[MEAM (force field)] mu-Fe6Nb7: minimum optical phonon frequency ω_min at the Γ point (imaginary modes negative) = 80.30 cm^-1
[PBEsol] Zn2Ag7Ca3 [R-3m, rhombohedral]: minimum optical phonon frequency ω_min at the Γ point (imaginary modes negative) = 49.83 cm^-1
[rVV10] InCrS3 [Cmc21]: minimum optical phonon frequency ω_min at the Γ point (imaginary modes negative) = 45.54 cm^-1
[PBEsol] NbZrHf2N4 [I-4m2, tetragonal]: minimum optical phonon frequency ω_min at the Γ point (imaginary modes negative) = 128.7 cm^-1